r²SCAN gives tetragonal yttrium pyrogermanate (001) (terminated by a half-occupied layer of Y₂Ge₂O₂, with O beneath) an outer atoms move out from slab middle (Ge) of -0.67 Å, an outer atoms move out from slab middle (O) of 0.32 Å and an outer atoms move out from slab middle (Y) of -0.47 Å.

r2SCAN+rVV10 gives Ba₄Se₃ (R-3m) an exfoliation energy of 51.1 meV/Å², an exfoliation energy of 137 meV/atom, a layer states at Fermi level of 0.58 per eV per atom, a layer work function of 3.21 eV and a layer thickness between outermost nuclei of 11.50 Å.

r2SCAN with HSE06 band edges predicts that the point defect V_O in Ba₃In₄O₉ (R32) (on the 9d position, fractional coordinates 0.46, 0, 0) (remark: further charges may be stable; The perfect crystal gains by a distortion that a defect or a carrier set off in another calculation, so it is probably unstable at 0 K, and these numbers are for the undistorted form) has an emission width at 300 K (hole capture at charge +1) of 0.55 eV.

PBE0 gives the Ge_Zr–Nb_Zr complex in monoclinic zirconia (P2₁/c) a binding energy (positive if they attract) (Ge_Zr(+1) + Nb_Zr(+1) → Ge_Zr–Nb_Zr(+2)) of 0.00 eV, a binding energy (positive if they attract) (Ge_Zr(0) + Nb_Zr(+1) → Ge_Zr–Nb_Zr(+1)) of 0.23 eV, a binding energy (positive if they attract) (Ge_Zr(-2) + Nb_Zr(+1) → Ge_Zr–Nb_Zr(-1)) of 0.50 eV, a binding energy (positive if they attract) (Ge_Zr(-2) + Nb_Zr(0) → Ge_Zr–Nb_Zr(-2)) of 0.12 eV and a binding energy (positive if they attract) (Ge_Zr(-2) + Nb_Zr(-1) → Ge_Zr–Nb_Zr(-3)) of -0.19 eV.